Formula, Symmetry, Theory, Strongest infrared line wavenumber [cm-1], Integrated intensity of the strongest infrared absorption band [km/mol], sum of infrared (IR) band intensities [km/mol], Highest polar longitudinal optical phonon frequency [cm-1]
Mg3Al2Si3O12, Ia-3d, DFT (r2SCAN), 877, 3412, 14761, 1057
RbVO₂(SO₄), "P2₁2₁2₁, #19", DFT (r2SCAN), 580, 1433, 7980, 1311
Na2LiAlF6, P21/c, DFT (r2SCAN), 588, 322, 2551, 699
La8O8Te3Se, P4/mmm, DFT (r2SCAN), 297, 8767, 17782, 529
RbMnO₄, "Pnma, #62", DFT (r2SCAN), 964, 460, 1422, 1027
(H3O)Al(H5O2)F5·2H2O, Pc, r²SCAN+rVV10 and r²SCAN, 1029, 3277, 30511, 3520
Al₂Ge₂O₇, "C2/c, #15", DFT (r2SCAN), 728, 1211, 7549, 1037
Sr3GeO, Imma, r²SCAN+rVV10 and r²SCAN, 281, 649, 2925, 360
Pb₃(SeO₃)₂I₂, "C2/c, #15", DFT (r2SCAN), 604, 1311, 7315, 825
CsNaS, "P4/nmm, #129", r²SCAN+rVV10 and r²SCAN, 198, 345, 580, 269
K₃VO(CO₃)(O₂)₂, "Cm, #8", DFT (r2SCAN), 1580, 1468, 4697, 1628
Y₂HfS₅, "Pnma, #62", DFT (r2SCAN), 212, 1078, 4255, 367
Ag₃(SeO₄)F, "P4̄3m, #215", DFT (r2SCAN), 813, 1791, 2977, 849
Ca₂CuNSe, "P4/mmm, #123", DFT (r2SCAN), 666, 1253, 3296, 732
Ba₂W₃O₁₀, "C2/m, #12", r²SCAN+U and HSE06, 150, 2598, 19183, 900
Ba3Er4O9, R32, DFT (r2SCAN), 249, 3283, 12370, 686
Tl₃BS₃, "P2₁/m, #11", DFT (r2SCAN), 812, 937, 3083, 837
InMoO₄F, "C2/m, #12", DFT (r2SCAN), 876, 1411, 4581, 1008
Ge₂OF₄, "Cc, #9", r²SCAN+rVV10 and r²SCAN, 934, 315, 2165, 969
β-Hg(IO₃)₂, -, r²SCAN+rVV10 and r²SCAN, 662, 1388, 6458, 796
AgZn₂GaTe₄, "I4̄2m, #121", r²SCAN+rVV10 and r²SCAN, 177, 346, 1032, 220
MgZrPd2Sb2, I-42d, DFT (r2SCAN), 198, 554, 1246, 228
RbFe(HPO₃)₂, "P6₃mc, #186", r²SCAN+U and HSE06, 1041, 2756, 8548, 2560
Sr₃Al₃N₅, "P1̄, #2", DFT (r2SCAN), 581, 2155, 10862, 818